Relaxed structures from a DFT study of Pd substituting for Al at the (112)[1-10] symmetric tilt grain boundary in θ-CuAl2

They can include metastable forms and reference structures, such as a clean host or a free molecule. Learned potentials proposed many of the starting structures, and made any amorphous part.

A periodic cell (Al63Cu32Pd), relaxed in r2SCAN:
96
Lattice="12.0028 0 0 0 12.0028 0 0 0 9.5995" pbc="T T T"
Al 2.048 0.96 0
Al 5.094 2.029 0.002
Pd 0.848 3.843 0
Al 3.943 5.016 0.002
Al 2.015 6.947 0
Al 9.96 11.053 0
Cu 0.002 0.009 1.2
Cu 3.074 2.95 1.2
Cu 9.012 3.003 1.199
Cu 5.993 5.997 1.199
Cu 11.956 6.073 1.199
Cu 2.998 8.994 1.199
Cu 8.989 9.007 1.2
Cu 6.01 11.99 1.199
Al 1.976 4.973 2.277
Al 3.967 0.938 2.401
Al 9.963 0.96 2.396
Al 6.974 2.042 2.399
Al 0.986 2.068 2.37
Al 5.057 3.951 2.405
Al 11.077 3.983 2.369
Al 8.04 5.047 2.398
Al 3.911 6.91 2.395
Al 9.941 6.964 2.403
Al 6.949 8.044 2.405
Al 0.952 8.057 2.408
Al 5.048 9.953 2.402
Al 11.045 9.975 2.399
Al 2.045 11.042 2.4
Al 8.053 11.051 2.398
Cu 0.012 0.025 3.599
Cu 6.011 0.002 3.599
Cu 3.013 3.002 3.599
Cu 9.028 3.016 3.597
Cu 0.005 6.009 3.599
Cu 5.987 6.001 3.597
Cu 3.004 8.989 3.597
Cu 9.006 9.008 3.599
Al 2.063 0.96 4.798
Al 8.061 0.964 4.797
Al 5.057 2.046 4.799
Al 11.078 2.076 4.795
Al 0.998 3.995 4.801
Al 6.963 3.957 4.797
Al 3.948 5.045 4.797
Al 9.962 5.066 4.797
Al 2.046 6.949 4.799
Al 8.027 6.969 4.801
Al 5.052 8.048 4.8
Al 11.051 8.051 4.799
Al 0.958 9.963 4.798
Al 6.962 9.961 4.797
Al 3.967 11.031 4.799
Al 9.964 11.061 4.798
Cu 0.015 0.024 5.997
Cu 6.011 0 5.995
Cu 3.01 3.003 6.001
Cu 9.027 3.016 5.996
Cu 0.006 6.009 6.001
Cu 5.988 5.999 5.999
Cu 3.003 8.989 6
Cu 9.005 9.009 5.997
Al 3.965 0.935 7.193
Al 9.963 0.963 7.196
Al 6.974 2.043 7.194
Al 0.981 2.071 7.228
Al 5.057 3.952 7.191
Al 11.075 3.983 7.228
Al 8.038 5.046 7.199
Al 3.913 6.913 7.203
Al 9.939 6.963 7.195
Al 6.951 8.041 7.194
Al 0.954 8.056 7.191
Al 5.05 9.949 7.193
Al 11.049 9.972 7.197
Al 2.045 11.041 7.197
Al 8.052 11.052 7.197
Al 1.975 4.974 7.327
Cu 0.001 0.008 8.394
Cu 3.076 2.949 8.399
Cu 9.011 3.003 8.393
Cu 5.99 5.997 8.399
Cu 11.953 6.075 8.399
Cu 3 8.992 8.398
Cu 8.992 9.008 8.396
Cu 6.008 11.992 8.396
Al 8.052 0.96 9.598
Al 11.063 2.06 9.597
Al 6.973 3.961 9.597
Al 9.965 5.049 9.596
Al 8.029 6.963 9.595
Al 5.04 8.037 9.597
Al 11.035 8.092 9.598
Al 0.962 9.976 9.597
Al 6.951 9.953 9.596
Al 3.965 11.033 9.597

A periodic cell (Al91Cu46Pd), relaxed in r2SCAN with the first 26 atoms held:
138
Lattice="8.4873 4.8752 0 0 9.7504 0 0 0 24.1337" pbc="T T T"
Cu 2.206 10.492 0.028
Al 5.259 6.214 0.235
Cu 5.397 8.657 0.212
Al 5.373 11.349 0.301
Al 1.018 3.475 0.866
Al 1.043 8.431 1.056
Cu 7.33 7.245 1.544
Cu 3.241 7.186 1.645
Cu 7.439 12.091 1.563
Cu 3.236 2.311 1.651
Al 3.938 4.649 1.85
Al 6.684 4.675 1.794
Al 3.839 9.618 1.832
Al 6.823 9.653 1.849
Cu 1.075 7.252 22.241
Cu 5.279 7.357 22.188
Al 4.603 9.841 22.171
Cu 5.276 12.266 22.185
Cu 1.073 2.346 22.286
Al 7.438 8.477 22.813
Al 7.352 13.242 23.09
Al 3.236 3.047 23.456
Al 3.141 7.976 23.458
Al 8.261 5.855 23.911
Al 8.46 10.733 23.936
Cu 2.489 5.522 24.067
Al 1.085 1.112 2.409
Al 1.124 5.885 2.397
Al 5.321 7.295 3.092
Al 5.345 12.13 3.078
Cu 7.449 6.043 3.744
Al 2.419 3.538 3.828
Cu 3.224 6.008 3.813
Al 2.439 8.409 3.829
Al 8.246 8.43 3.793
Cu 3.222 10.897 3.835
Cu 7.484 10.929 3.804
Al 8.251 13.329 3.776
Al 5.346 4.739 4.467
Al 5.348 9.615 4.472
Al 1.092 1.228 5.221
Al 1.11 6.1 5.23
Cu 7.469 4.853 5.849
Al 3.994 2.388 5.905
Cu 3.221 4.814 5.903
Al 3.995 7.255 5.9
Al 6.702 7.281 5.875
Cu 3.229 9.699 5.907
Cu 7.463 9.718 5.88
Al 6.698 12.173 5.874
Al 1.097 3.57 6.531
Al 1.092 8.453 6.516
Al 5.35 4.967 7.298
Al 5.347 9.77 7.325
Al 8.253 11.03 7.919
Cu 3.238 3.634 8.005
Al 2.448 6.078 7.975
Al 8.252 6.135 7.95
Cu 3.23 8.485 7.978
Cu 7.467 8.502 7.957
Al 2.452 10.962 7.98
Cu 7.452 13.429 7.964
Al 5.355 12.139 8.632
Al 5.341 7.249 8.792
Al 1.097 3.631 9.313
Al 1.094 8.74 9.273
Al 6.774 9.867 9.858
Al 6.801 4.99 9.959
Al 3.908 9.686 10.04
Cu 3.231 2.354 10.117
Al 3.833 4.811 10.101
Cu 3.108 7.312 10.116
Cu 7.484 7.392 10.216
Cu 7.399 12.281 10.213
Al 0.996 6.115 10.533
Al 1.167 1.38 11.048
Pd 5.303 6.381 11.39
Al 5.247 11.533 11.416
Al 0.38 8.693 11.823
Al 0.089 3.948 11.888
Cu 5.996 9.012 11.964
Cu 6.446 3.957 12.156
Cu 2.867 5.847 12.187
Al 3.377 8.252 12.349
Al 3.083 3.215 12.382
Al 7.384 6.25 12.851
Al 7.49 11.171 12.928
Cu 1.022 2.48 13.635
Al 4.693 5.042 13.734
Cu 1.201 7.346 13.662
Cu 5.241 12.305 13.741
Cu 5.314 7.456 13.792
Al 1.867 9.908 13.838
Al 4.598 9.957 13.901
Al 1.724 4.93 14.008
Al 7.393 8.725 14.454
Al 7.431 13.589 14.464
Al 3.143 2.479 15.143
Al 3.202 7.326 15.187
Al 0.244 1.266 15.812
Cu 1.047 8.577 15.813
Cu 0.993 3.656 15.888
Cu 5.259 3.753 15.868
Al 0.235 6.189 15.857
Al 6.041 6.197 15.884
Cu 5.286 8.628 15.906
Al 6.064 11.103 15.893
Al 3.138 4.989 16.542
Al 3.145 9.881 16.532
Al 7.379 8.526 17.306
Al 7.388 13.404 17.269
Al 1.794 2.446 17.945
Cu 1.018 4.899 17.942
Al 1.785 7.336 17.927
Cu 1.018 9.766 17.917
Cu 5.256 4.926 17.964
Al 4.504 7.374 17.966
Cu 5.264 9.823 17.98
Al 4.496 12.249 17.96
Al 7.386 6.168 18.582
Al 7.389 11.061 18.595
Al 3.138 4.842 19.373
Al 3.135 9.726 19.355
Cu 1.004 1.222 20.013
Al 0.205 3.603 19.996
Al 6.037 3.674 20.047
Cu 1.006 6.107 20.016
Cu 5.263 6.144 20.049
Al 0.216 8.491 19.996
Al 6.032 8.563 20.07
Cu 5.262 11.008 20.073
Al 3.128 2.494 20.691
Al 3.134 7.384 20.683
Al 7.384 5.939 21.377
Al 7.395 10.926 21.401
Al 1.725 4.745 21.914
Al 1.753 9.653 21.924
Al 4.546 4.926 22.076

A periodic cell (Al91Cu46Pd), relaxed in r2SCAN with the first 26 atoms held:
138
Lattice="8.4873 4.8752 0 0 9.7504 0 0 0 24.1337" pbc="T T T"
Cu 2.206 10.492 0.028
Al 5.259 6.214 0.235
Cu 5.397 8.657 0.212
Al 5.373 11.349 0.301
Al 1.018 3.475 0.866
Al 1.043 8.431 1.056
Cu 7.33 7.245 1.544
Cu 3.241 7.186 1.645
Cu 7.439 12.091 1.563
Cu 3.236 2.311 1.651
Al 3.938 4.649 1.85
Al 6.684 4.675 1.794
Al 3.839 9.618 1.832
Al 6.823 9.653 1.849
Cu 1.075 7.252 22.241
Cu 5.279 7.357 22.188
Al 4.603 9.841 22.171
Cu 5.276 12.266 22.185
Cu 1.073 2.346 22.286
Al 7.438 8.477 22.813
Al 7.352 13.242 23.09
Al 3.236 3.047 23.456
Al 3.141 7.976 23.458
Al 8.261 5.855 23.911
Al 8.46 10.733 23.936
Cu 2.489 5.522 24.067
Al 1.08 1.112 2.41
Al 1.124 5.887 2.399
Al 5.317 7.292 3.095
Al 5.34 12.127 3.078
Cu 7.443 6.039 3.748
Al 2.412 3.536 3.83
Cu 3.22 6 3.82
Al 2.43 8.404 3.825
Al 8.241 8.426 3.798
Cu 3.21 10.897 3.835
Cu 7.478 10.926 3.804
Al 8.245 13.325 3.774
Al 5.334 4.731 4.465
Al 5.335 9.61 4.475
Al 1.082 1.226 5.226
Al 1.098 6.091 5.235
Al 3.972 2.377 5.916
Cu 3.199 4.806 5.918
Cu 7.459 4.848 5.851
Al 3.977 7.246 5.905
Al 6.703 7.281 5.877
Cu 3.211 9.689 5.902
Cu 7.452 9.714 5.878
Al 6.682 12.159 5.874
Al 1.088 8.439 6.523
Al 1.068 3.569 6.572
Al 5.323 4.904 7.281
Al 5.341 9.782 7.319
Al 8.235 11.02 7.944
Cu 7.459 13.399 7.936
Cu 3.173 3.622 8.016
Al 2.41 6.07 8.005
Al 8.245 6.132 7.959
Cu 3.213 8.48 7.988
Cu 7.455 8.525 7.976
Al 2.432 10.947 7.987
Al 5.339 7.242 8.624
Al 5.332 12.13 8.623
Al 1.091 8.705 9.311
Al 1.038 3.691 9.444
Al 6.637 4.942 9.829
Al 4.01 9.709 9.973
Al 6.92 9.868 9.978
Cu 3.197 2.35 10.118
Al 3.813 4.787 10.105
Cu 3.173 7.274 10.119
Cu 7.384 7.285 10.167
Cu 7.408 12.326 10.209
Al 1.01 6.149 10.814
Al 1.135 1.503 11.17
Al 5.294 6.611 11.384
Al 5.242 11.625 11.372
Al 0.255 8.809 11.826
Pd 8.401 8.938 11.936
Cu 5.706 9.101 11.892
Cu 6.318 4.132 12.113
Cu 3.062 5.978 12.306
Al 3.214 8.422 12.296
Al 3.08 3.29 12.369
Al 7.465 11.162 12.891
Al 7.454 6.268 12.985
Cu 1.161 7.42 13.617
Cu 1.083 2.475 13.682
Cu 5.249 7.432 13.701
Cu 5.271 12.315 13.711
Al 1.492 4.958 13.788
Al 4.642 5.004 13.882
Al 1.821 9.938 13.884
Al 4.542 9.982 13.927
Al 7.384 8.718 14.4
Al 7.423 13.557 14.451
Al 3.163 2.51 15.141
Al 3.174 7.333 15.146
Al 0.237 1.311 15.831
Al 0.285 6.2 15.844
Cu 1.045 8.592 15.821
Cu 1.027 3.716 15.851
Cu 5.284 3.737 15.889
Al 6.049 6.218 15.882
Cu 5.291 8.624 15.864
Al 6.099 11.092 15.879
Al 3.154 5.023 16.525
Al 3.161 9.892 16.529
Al 7.398 8.537 17.263
Al 7.406 13.407 17.278
Al 1.795 2.469 17.929
Cu 1.035 4.91 17.933
Al 1.795 7.349 17.924
Cu 1.028 9.791 17.909
Cu 5.273 4.93 17.971
Al 4.507 7.373 17.952
Cu 5.281 9.817 17.965
Al 4.507 12.247 17.959
Al 7.395 6.189 18.58
Al 7.402 11.06 18.586
Al 3.153 4.854 19.366
Al 3.146 9.727 19.353
Cu 1.014 1.231 20.009
Al 0.213 3.611 19.988
Cu 1.015 6.112 20.011
Cu 5.273 6.15 20.05
Al 0.226 8.496 19.99
Al 6.049 3.678 20.052
Al 6.037 8.563 20.062
Cu 5.27 11.006 20.066
Al 3.135 2.497 20.686
Al 3.14 7.391 20.683
Al 7.391 5.942 21.374
Al 7.402 10.931 21.396
Al 1.731 4.749 21.909
Al 1.752 9.656 21.925
Al 4.549 4.926 22.075

A periodic cell (Al91Cu46Pd), relaxed in r2SCAN with the first 26 atoms held:
138
Lattice="8.4873 4.8752 0 0 9.7504 0 0 0 24.1337" pbc="T T T"
Cu 2.206 10.492 0.028
Al 5.259 6.214 0.235
Cu 5.397 8.657 0.212
Al 5.373 11.349 0.301
Al 1.018 3.475 0.866
Al 1.043 8.431 1.056
Cu 7.33 7.245 1.544
Cu 3.241 7.186 1.645
Cu 7.439 12.091 1.563
Cu 3.236 2.311 1.651
Al 3.938 4.649 1.85
Al 6.684 4.675 1.794
Al 3.839 9.618 1.832
Al 6.823 9.653 1.849
Cu 1.075 7.252 22.241
Cu 5.279 7.357 22.188
Al 4.603 9.841 22.171
Cu 5.276 12.266 22.185
Cu 1.073 2.346 22.286
Al 7.438 8.477 22.813
Al 7.352 13.242 23.09
Al 3.236 3.047 23.456
Al 3.141 7.976 23.458
Al 8.261 5.855 23.911
Al 8.46 10.733 23.936
Cu 2.489 5.522 24.067
Al 1.08 1.114 2.41
Al 1.129 5.886 2.398
Al 5.321 7.303 3.092
Al 5.343 12.132 3.08
Cu 7.444 6.046 3.748
Al 2.419 3.541 3.826
Cu 3.23 6.013 3.819
Al 2.437 8.413 3.831
Al 8.245 8.434 3.798
Cu 3.215 10.901 3.83
Cu 7.488 10.935 3.801
Al 8.249 13.334 3.779
Al 5.347 4.74 4.467
Al 5.348 9.621 4.476
Al 1.09 1.235 5.225
Al 1.11 6.112 5.232
Al 3.997 2.392 5.899
Cu 3.222 4.825 5.908
Cu 7.466 4.858 5.858
Al 3.991 7.267 5.909
Al 6.71 7.296 5.88
Cu 3.225 9.704 5.901
Cu 7.466 9.735 5.88
Al 6.696 12.174 5.882
Al 1.081 3.584 6.523
Al 1.101 8.46 6.538
Al 5.349 4.914 7.311
Al 5.345 9.852 7.311
Al 8.251 6.165 7.941
Cu 3.222 3.633 7.982
Al 2.446 6.093 7.992
Cu 3.239 8.517 8
Cu 7.444 8.555 7.985
Al 2.435 10.967 7.959
Al 8.24 11.028 7.96
Cu 7.47 13.414 7.953
Al 5.354 7.264 8.644
Al 5.339 12.144 8.78
Al 1.08 3.715 9.294
Al 1.103 8.725 9.322
Al 6.776 5 9.88
Al 6.771 9.892 9.957
Cu 3.119 2.406 10.068
Al 3.924 4.767 10.07
Cu 3.229 7.281 10.12
Al 3.79 9.746 10.105
Cu 7.423 7.4 10.232
Cu 7.474 12.317 10.197
Al 1.059 6.185 10.654
Al 1.124 1.377 11.03
Al 5.314 6.633 11.412
Pd 5.239 11.287 11.398
Al 0.272 3.926 11.861
Al 0.195 8.772 11.882
Cu 6.184 4.076 12.036
Cu 6.318 8.878 12.136
Cu 3.039 5.84 12.189
Al 3.279 3.138 12.361
Al 3.178 8.282 12.356
Al 7.39 11.177 12.763
Al 7.459 6.218 13.04
Cu 1.114 2.495 13.642
Cu 1.114 7.306 13.617
Cu 5.253 7.41 13.757
Al 4.636 9.968 13.752
Cu 5.294 12.32 13.794
Al 4.651 5.004 13.889
Al 1.84 9.911 13.876
Al 1.803 4.919 13.99
Al 7.417 13.511 14.449
Al 7.409 8.754 14.456
Al 3.172 2.471 15.16
Al 3.164 7.321 15.169
Al 0.243 1.268 15.816
Al 0.244 6.167 15.838
Cu 1.036 8.559 15.811
Cu 1.003 3.659 15.874
Cu 5.287 3.728 15.911
Al 6.056 6.212 15.895
Cu 5.262 8.627 15.872
Al 6.054 11.065 15.887
Al 3.146 4.993 16.546
Al 3.143 9.86 16.522
Al 7.372 8.522 17.282
Al 7.401 13.392 17.284
Al 1.792 2.441 17.931
Cu 1.022 4.89 17.936
Al 1.785 7.329 17.93
Cu 1.018 9.764 17.914
Cu 5.264 4.928 17.971
Al 4.499 7.369 17.963
Cu 5.259 9.809 17.973
Al 4.502 12.241 17.971
Al 7.389 6.175 18.584
Al 7.389 11.041 18.591
Al 3.143 4.842 19.374
Al 3.133 9.717 19.353
Cu 1.006 1.222 20.011
Al 0.203 3.602 19.992
Cu 1.009 6.101 20.013
Al 0.222 8.487 19.997
Al 6.045 3.675 20.054
Cu 5.264 6.141 20.053
Al 6.028 8.556 20.064
Cu 5.265 11.003 20.07
Al 3.13 2.49 20.689
Al 3.135 7.381 20.684
Al 7.385 5.938 21.376
Al 7.399 10.926 21.4
Al 1.727 4.744 21.912
Al 1.756 9.654 21.923
Al 4.553 4.926 22.081

A periodic cell (Al91Cu46Pd), relaxed in r2SCAN with the first 26 atoms held:
138
Lattice="8.4873 4.8752 0 0 9.7504 0 0 0 24.1337" pbc="T T T"
Cu 2.206 10.492 0.028
Al 5.259 6.214 0.235
Cu 5.397 8.657 0.212
Al 5.373 11.349 0.301
Al 1.018 3.475 0.866
Al 1.043 8.431 1.056
Cu 7.33 7.245 1.544
Cu 3.241 7.186 1.645
Cu 7.439 12.091 1.563
Cu 3.236 2.311 1.651
Al 3.938 4.649 1.85
Al 6.684 4.675 1.794
Al 3.839 9.618 1.832
Al 6.823 9.653 1.849
Cu 1.075 7.252 22.241
Cu 5.279 7.357 22.188
Al 4.603 9.841 22.171
Cu 5.276 12.266 22.185
Cu 1.073 2.346 22.286
Al 7.438 8.477 22.813
Al 7.352 13.242 23.09
Al 3.236 3.047 23.456
Al 3.141 7.976 23.458
Al 8.261 5.855 23.911
Al 8.46 10.733 23.936
Cu 2.489 5.522 24.067
Al 1.079 1.111 2.406
Al 1.124 5.883 2.393
Al 5.318 7.298 3.087
Al 5.341 12.13 3.074
Cu 7.44 6.045 3.742
Al 2.415 3.538 3.818
Cu 3.222 6.009 3.812
Al 2.434 8.41 3.821
Al 8.241 8.429 3.789
Cu 3.213 10.901 3.83
Cu 7.481 10.93 3.794
Al 8.245 13.33 3.769
Al 5.336 4.739 4.46
Al 5.341 9.619 4.466
Al 1.081 1.233 5.214
Al 1.102 6.086 5.213
Cu 7.455 4.856 5.842
Al 3.985 2.386 5.893
Cu 3.207 4.814 5.899
Al 3.978 7.264 5.896
Al 6.689 7.281 5.865
Cu 3.217 9.705 5.898
Cu 7.458 9.718 5.87
Al 6.683 12.171 5.858
Al 1.078 3.558 6.522
Al 1.083 8.444 6.454
Al 5.331 4.919 7.296
Al 5.337 9.794 7.303
Cu 7.446 8.499 7.949
Al 8.247 11.023 7.907
Cu 7.429 13.43 7.943
Cu 3.21 3.611 7.976
Al 2.448 6.079 7.962
Al 8.194 6.122 7.985
Cu 3.231 8.525 7.992
Al 2.45 10.96 8.001
Al 5.312 7.245 8.61
Al 5.356 12.148 8.614
Al 1.069 8.764 9.132
Al 1.071 3.569 9.288
Al 6.712 9.878 9.822
Al 3.878 4.829 10.049
Al 6.681 4.925 10.047
Cu 3.252 2.382 10.113
Cu 3.071 7.283 10.088
Cu 7.36 7.341 10.216
Al 3.81 9.68 10.235
Cu 7.506 12.274 10.16
Al 1.04 5.988 10.477
Al 1.159 1.376 10.976
Al 5.176 6.855 11.359
Al 5.331 11.678 11.372
Al 0.849 8.549 11.647
Al 0.041 3.902 11.843
Cu 6.015 9.162 12.007
Cu 3.032 5.878 12.212
Cu 6.913 13.504 12.27
Al 3.11 3.277 12.363
Pd 3.3 8.464 12.462
Al 7.478 6.151 12.837
Al 7.476 11.097 13.049
Cu 1.049 2.494 13.608
Al 4.893 4.989 13.655
Cu 1.101 7.361 13.738
Cu 5.398 7.397 13.738
Cu 5.276 12.313 13.725
Al 1.634 4.96 13.909
Al 1.855 9.925 13.886
Al 4.601 9.954 13.928
Al 7.412 8.659 14.464
Al 7.439 13.59 14.614
Al 3.161 2.469 15.122
Al 3.226 7.367 15.061
Al 0.256 1.28 15.84
Cu 1.032 3.673 15.864
Cu 5.245 3.752 15.879
Al 0.239 6.185 15.882
Al 6.046 6.185 15.885
Cu 1.063 8.577 15.871
Cu 5.31 8.599 15.902
Al 6.062 11.092 15.9
Al 3.147 5.047 16.507
Al 3.164 9.864 16.54
Al 7.399 8.524 17.302
Al 7.385 13.403 17.341
Al 1.795 2.454 17.944
Cu 1.035 4.902 17.932
Cu 1.028 9.775 17.944
Cu 5.258 4.927 17.974
Al 1.803 7.339 17.951
Al 4.511 7.37 17.962
Cu 5.274 9.812 17.983
Al 4.5 12.246 17.963
Al 7.39 6.177 18.597
Al 7.398 11.044 18.602
Al 3.144 4.842 19.366
Al 3.146 9.722 19.364
Cu 1.014 1.227 20.024
Al 0.214 3.604 19.99
Cu 1.012 6.101 20.018
Al 0.223 8.487 20.015
Al 6.04 3.675 20.054
Cu 5.266 6.143 20.054
Al 6.04 8.558 20.071
Cu 5.266 11.005 20.073
Al 3.134 2.496 20.693
Al 3.135 7.379 20.688
Al 7.388 5.948 21.381
Al 7.398 10.928 21.403
Al 1.729 4.744 21.914
Al 1.756 9.655 21.93
Al 4.546 4.927 22.081

A periodic cell (Al91Cu46Pd), relaxed in r2SCAN with the first 26 atoms held:
138
Lattice="8.4873 4.8752 0 0 9.7504 0 0 0 24.1337" pbc="T T T"
Cu 2.206 10.492 0.028
Al 5.259 6.214 0.235
Cu 5.397 8.657 0.212
Al 5.373 11.349 0.301
Al 1.018 3.475 0.866
Al 1.043 8.431 1.056
Cu 7.33 7.245 1.544
Cu 3.241 7.186 1.645
Cu 7.439 12.091 1.563
Cu 3.236 2.311 1.651
Al 3.938 4.649 1.85
Al 6.684 4.675 1.794
Al 3.839 9.618 1.832
Al 6.823 9.653 1.849
Cu 1.075 7.252 22.241
Cu 5.279 7.357 22.188
Al 4.603 9.841 22.171
Cu 5.276 12.266 22.185
Cu 1.073 2.346 22.286
Al 7.438 8.477 22.813
Al 7.352 13.242 23.09
Al 3.236 3.047 23.456
Al 3.141 7.976 23.458
Al 8.261 5.855 23.911
Al 8.46 10.733 23.936
Cu 2.489 5.522 24.067
Al 1.083 1.112 2.407
Al 1.129 5.885 2.397
Al 5.323 7.291 3.092
Al 5.343 12.123 3.078
Cu 7.451 6.038 3.745
Al 2.421 3.532 3.831
Cu 3.23 5.999 3.817
Al 2.439 8.402 3.83
Al 8.249 8.425 3.788
Cu 3.216 10.892 3.836
Cu 7.487 10.925 3.8
Al 8.252 13.323 3.773
Al 5.348 4.729 4.465
Al 5.345 9.61 4.47
Al 1.091 1.222 5.225
Al 1.114 6.088 5.227
Cu 7.473 4.839 5.846
Al 3.989 2.369 5.914
Cu 3.226 4.799 5.911
Al 3.992 7.244 5.905
Al 6.709 7.272 5.861
Cu 3.22 9.686 5.906
Cu 7.466 9.715 5.872
Al 6.699 12.155 5.875
Al 1.099 3.567 6.548
Al 1.105 8.435 6.53
Al 5.35 4.887 7.291
Al 5.341 9.776 7.304
Al 8.27 6.121 7.937
Cu 7.478 8.512 7.94
Al 8.285 11.012 7.93
Cu 7.478 13.393 7.938
Cu 3.213 3.611 8.012
Al 2.46 6.059 8.002
Cu 3.229 8.472 7.995
Al 2.452 10.938 8.002
Al 5.342 7.22 8.616
Al 5.338 12.121 8.644
Al 1.107 8.658 9.328
Al 1.086 3.713 9.38
Al 6.77 9.871 9.848
Al 6.741 4.95 9.871
Al 3.968 9.699 10.016
Cu 3.212 2.347 10.132
Al 3.868 4.779 10.115
Cu 3.199 7.249 10.129
Cu 7.401 7.345 10.111
Cu 7.418 12.281 10.147
Al 1.028 6.123 10.82
Al 1.111 1.381 11.054
Al 5.38 6.608 11.426
Al 5.288 11.581 11.433
Al 0.201 8.723 11.854
Al 8.376 8.712 11.868
Cu 5.832 9.071 11.918
Cu 6.291 4.121 12.131
Cu 3.1 5.963 12.295
Al 3.245 8.404 12.303
Al 3.075 3.283 12.367
Pd 7.55 11.078 12.642
Al 7.412 6.118 13.303
Cu 1.004 2.523 13.618
Cu 1.244 7.415 13.62
Cu 5.263 7.446 13.732
Cu 5.172 12.327 13.734
Al 1.496 4.989 13.789
Al 1.777 9.948 13.84
Al 4.645 5.011 13.905
Al 4.527 9.994 13.911
Al 7.31 8.963 14.389
Al 7.416 13.247 14.41
Al 3.101 2.506 15.141
Al 3.184 7.331 15.174
Al 0.241 1.311 15.844
Cu 0.979 3.735 15.825
Cu 1.03 8.587 15.806
Cu 5.263 3.73 15.898
Al 0.252 6.205 15.866
Al 6.04 6.23 15.908
Cu 5.266 8.648 15.879
Al 6.037 11.105 15.922
Al 3.134 5.007 16.529
Al 3.131 9.898 16.525
Al 7.375 8.556 17.26
Al 7.394 13.411 17.259
Al 1.77 2.48 17.913
Cu 1.019 4.914 17.933
Al 1.782 7.352 17.931
Cu 1.01 9.786 17.905
Cu 5.264 4.935 17.966
Al 4.498 7.384 17.961
Cu 5.252 9.825 17.986
Al 4.475 12.258 17.979
Al 7.385 6.198 18.581
Al 7.387 11.069 18.595
Al 3.141 4.852 19.366
Al 3.127 9.729 19.356
Cu 1.004 1.235 20.005
Al 0.205 3.616 19.986
Cu 1.007 6.115 20.014
Cu 5.266 6.15 20.049
Al 0.217 8.501 19.99
Al 6.04 3.683 20.05
Al 6.031 8.565 20.063
Cu 5.259 11.013 20.074
Al 3.127 2.501 20.688
Al 3.133 7.39 20.683
Al 7.388 5.94 21.375
Al 7.398 10.927 21.399
Al 1.728 4.748 21.909
Al 1.75 9.657 21.922
Al 4.549 4.928 22.078

A periodic cell (Al91Cu46Pd), relaxed in r2SCAN with the first 26 atoms held:
138
Lattice="8.4873 4.8752 0 0 9.7504 0 0 0 24.1337" pbc="T T T"
Cu 2.206 10.492 0.028
Al 5.259 6.214 0.235
Cu 5.397 8.657 0.212
Al 5.373 11.349 0.301
Al 1.018 3.475 0.866
Al 1.043 8.431 1.056
Cu 7.33 7.245 1.544
Cu 3.241 7.186 1.645
Cu 7.439 12.091 1.563
Cu 3.236 2.311 1.651
Al 3.938 4.649 1.85
Al 6.684 4.675 1.794
Al 3.839 9.618 1.832
Al 6.823 9.653 1.849
Cu 1.075 7.252 22.241
Cu 5.279 7.357 22.188
Al 4.603 9.841 22.171
Cu 5.276 12.266 22.185
Cu 1.073 2.346 22.286
Al 7.438 8.477 22.813
Al 7.352 13.242 23.09
Al 3.236 3.047 23.456
Al 3.141 7.976 23.458
Al 8.261 5.855 23.911
Al 8.46 10.733 23.936
Cu 2.489 5.522 24.067
Al 1.085 1.114 2.41
Al 1.129 5.884 2.396
Al 5.323 7.289 3.092
Al 5.346 12.122 3.078
Cu 7.451 6.036 3.742
Al 2.422 3.529 3.828
Cu 3.227 6 3.82
Al 2.44 8.401 3.831
Al 8.249 8.423 3.791
Cu 3.222 10.889 3.831
Cu 7.492 10.923 3.806
Al 8.256 13.323 3.774
Al 5.35 4.729 4.462
Al 5.356 9.606 4.471
Al 1.097 1.217 5.22
Al 1.117 6.095 5.231
Cu 7.472 4.836 5.844
Al 4.013 2.37 5.89
Cu 3.226 4.793 5.908
Al 3.987 7.242 5.905
Al 6.706 7.271 5.864
Cu 3.239 9.682 5.899
Cu 7.477 9.704 5.879
Al 6.718 12.163 5.884
Al 1.101 3.553 6.55
Al 1.105 8.448 6.554
Al 5.359 4.888 7.293
Al 5.361 9.761 7.314
Al 8.253 6.126 7.912
Al 8.276 11.012 7.916
Cu 3.234 3.594 7.996
Al 2.461 6.042 7.985
Cu 3.216 8.474 7.991
Cu 7.482 8.493 7.964
Al 2.482 10.943 7.951
Cu 7.502 13.411 7.973
Al 5.336 7.218 8.627
Al 5.39 12.114 8.626
Al 1.104 3.401 9.365
Al 1.128 8.922 9.394
Al 6.76 4.977 9.897
Al 6.817 9.868 9.878
Al 3.937 9.661 10.04
Cu 3.282 2.307 10.084
Al 3.882 4.729 10.094
Cu 3.195 7.253 10.109
Cu 7.311 7.39 10.215
Cu 7.427 12.281 10.234
Al 1.034 6.085 10.509
Pd 1.07 1.396 11.333
Al 5.27 6.61 11.413
Al 5.255 11.533 11.412
Al 0.161 3.859 11.844
Al 0.231 8.788 11.866
Cu 6.088 9.054 12.031
Cu 6.254 4.091 12.1
Cu 2.966 5.867 12.168
Al 3.202 8.326 12.335
Al 3.038 3.161 12.352
Al 7.518 11.175 12.86
Al 7.481 6.228 12.952
Cu 1.149 7.394 13.654
Cu 5.282 7.427 13.73
Cu 5.229 12.306 13.726
Cu 1.021 2.575 13.758
Al 4.593 5.01 13.849
Al 1.809 9.996 13.796
Al 4.557 9.953 13.885
Al 1.681 4.989 13.955
Al 7.361 8.758 14.439
Al 7.386 13.556 14.44
Al 3.147 2.51 15.164
Al 3.171 7.358 15.166
Al 0.216 1.296 15.837
Al 0.221 6.223 15.849
Cu 1.03 8.616 15.797
Cu 0.982 3.714 15.896
Cu 5.259 3.75 15.885
Al 6.022 6.213 15.88
Cu 5.264 8.631 15.885
Al 6.042 11.1 15.882
Al 3.135 5.029 16.535
Al 3.138 9.897 16.523
Al 7.362 8.541 17.296
Al 7.385 13.419 17.266
Al 1.781 2.471 17.941
Cu 1.011 4.927 17.938
Al 1.773 7.358 17.923
Cu 1.013 9.789 17.908
Cu 5.251 4.937 17.97
Al 4.487 7.382 17.963
Cu 5.258 9.828 17.977
Al 4.489 12.256 17.962
Al 7.38 6.185 18.584
Al 7.383 11.075 18.592
Al 3.134 4.853 19.37
Al 3.13 9.73 19.351
Cu 1.001 1.234 20.011
Al 0.201 3.615 19.994
Al 6.038 3.682 20.049
Cu 1.004 6.118 20.015
Al 0.217 8.501 19.992
Cu 5.257 6.149 20.051
Al 6.028 8.566 20.064
Cu 5.261 11.013 20.072
Al 3.126 2.5 20.689
Al 3.131 7.393 20.683
Al 7.382 5.942 21.376
Al 7.397 10.927 21.401
Al 1.724 4.749 21.911
Al 1.757 9.657 21.919
Al 4.545 4.927 22.079
